Simulation summary

BaCu (P6_3/mmc, #194), +2.4% isotropic strain within the (11-20) plane
functional: PET-MAD-S 1.6 (machine-learned potential)
volume per atom: 36.0 Å³ per atom

ZrTiGe2Si2 (C2, #5)
functional: PBE
electronic DOS in a window of about ±0.2 eV centered on the Fermi energy: 0.362 states/eV per atom

PdZnAl4 (I422, #97)
functional: PBE
volume per atom: 16.3 Å³ per atom

VWO5 (I4mm, #107)
functional: RPBE
electronic DOS in a window of about ±0.2 eV centered on the Fermi energy: 0.303 states/eV per atom

ordered VSe0.5Te1.5 (P3m1, #156)
functional: PW91
electronic DOS in a window of about ±0.2 eV centered on the Fermi energy: 0.343 states/eV per atom
spin polarisation near the Fermi level: -34.13 %
maximum site-projected spin moment: 1.166 Bohr magnetons

GaB3Sb4 (Amm2)
functional: PET-OMat-S (machine-learned potential)
E_f: 0.39 eV/atom

Pb3ZrTi2O9 (P4mm, #99), +3% uniaxial strain parallel to [110]
functional: PBE
cell parameter a: 3.998 angstrom
c lattice constant: 13.22 angstrom
volumetric mass density: 7.487 g/cc
⟨dNN⟩: 2.048 angstrom
shortest O–neighbor distance in the first coordination shell: 1.749 angstrom
longest O bond length in the first coordination shell: 2.080 angstrom

Ni2AgCu3 (Pm, #6), +2.4% isotropic strain within the (001) plane
functional: PBEsol
longest Cu bond length in the first coordination shell: 2.678 angstrom
out-of-plane strain ε⊥ for the (001) orientation: -1.832 %

FeB-type titanium monosilicide (Pnma, #62), -0.5% uniaxial strain parallel to [010]
functional: r2SCAN
volume per atom: 14.7 Å³ per atom

CrNiTe2 (P-3m1, #164), uniaxial ε_[11-20] = +3%, ε⊥ = 0
functional: SevenNet-0 (machine-learned potential)
energy difference ΔE with respect to the unstrained lattice: 4.925 meV/atom
longitudinal stress in uniaxial tension (+) or compression (−): 2.540 GPa

LuCuBiI (P3m1)
functional: PET-OMat-S+D3(BJ) (machine-learned potential)
stiffness matrix element C44: 2.78 GPa

HfNi6Ge3Si3 (P-6m2, #187)
functional: PBE
electronic DOS in a window of about ±0.4 eV centered on the Fermi energy: 0.554 states/eV per atom